Simulation summary

Sc2AgCd (space group Pmma); DFT-PBEsol; density of states within about 0.4 eV of the Fermi level: 1.006 states/eV per atom
ZrCd<sub>3</sub>(111) surface (space group Pm-3m), film thickness 10.0 Å; HSE03; computed band gap: 0.0 eV
Ca<sub>2</sub>In(010) surface (space group Pnma), film thickness 5.3 Å; DFT (r2SCAN); density of states within about 0.2 eV of the Fermi level: 0.610 states/eV per atom
CoAsS (space group P213); HLE17; onset of strong absorption (10 per μm): 1.331 eV; reflectance at 589 nm: 53.20 %; refractive index at 589 nm: 4.497; extinction coefficient at 589 nm: 2.866; refractive index at 193 nm: 1.120; extinction coefficient at 193 nm: 2.013
CaZnSbH (space group R-3m), tellurium at the antimony position, substituted fraction x = 1/8; DFT (LDA); computed widest gap near the Fermi level: 0.585 eV; computed gap between filled and empty levels: 0.000 eV
ferberite (FeWO4) (space group P2/c), (001) surface, 9.8 Å film; BEEF-vdW; largest spin moment on one atom: 3.567 μB
LaIrSbO (space group P4/nmm); DFT-PBEsol; density of states within about 0.2 eV of the Fermi level: 0.335 states/eV per atom; shear modulus (Hill average): 51.31 GPa; Young's modulus (Hill average): 130.7 GPa; elastic constant C11: 199.6 GPa; elastic constant C12: 84.14 GPa; elastic constant C13: 71.02 GPa
EuPdP (space group P6<sub>3</sub>/mmc); DFT-PBEsol; lattice constant a: 4.109 Å; lattice constant c: 8.100 Å [measured: a = 4.15, c = 8.112 Å (Ni2In type)]
BaAu<sub>2</sub>VSe<sub>4</sub> (space group I222); DFT (r2SCAN); volume: 28 Å³ per atom
LiPd<sub>2</sub> (space group Fd-3m), gold at the lithium position, substituted fraction x = 1/8; DFT (r2SCAN); density of states within about 0.4 eV of the Fermi level: 0.463 states/eV per atom
Nb<sub>2</sub>Zn<sub>3</sub>Ga (space group R-3m), scandium at the niobium position, substituted fraction x = 1/8; PET-OMat-S (machine-learned potential); substitution energy: -0.2 eV
Y<sub>2</sub>CuZn<sub>4</sub>Ga<sub>3</sub> (space group P-4m2); DFT-PBEsol; lattice constant a: 4.049 Å; lattice constant c: 10.48 Å; density: 6.883 g/cm³; mean distance to the nearest neighbour: 2.561 Å; mean distance from Y to its 16 nearest neighbours: 3.206 Å
cadmium silicon phosphide (CdSiP<sub>2</sub>) (space group I-42d), tellurium at the silicon position, substituted fraction x = 1/10; HSEsol; computed widest gap near the Fermi level: 0.936 eV; computed gap between filled and empty levels: 0.813 eV [measured: undoped CdSiP2 (chalcopyrite, I-42d): band gap 2.1 eV (300 K)]
BaCu<sub>2</sub>Al (space group C2/m); HISS (remark: doubtful); density of states within about 0.4 eV of the Fermi level: 0.486 states/eV per atom
Y<sub>3</sub>Cu<sub>7</sub>Zn<sub>2</sub> (space group C2/m), neutral yttrium-site vacancy (16-fold site), 36-site supercell, all Δμ = 0 relative to the elemental phases; MACE-MPA-0 (machine-learned potential); formation energy: 1.5 eV
Tl2Se5, (010) film, about 12 Å thick, with S for the outermost Se; DFT-PBEsol; mean distance to the nearest neighbour: 2.551 Å; height between the outermost atoms: 11.87 Å; distance from a replaced site to the nearest atom of the rest of the film: 2.434 Å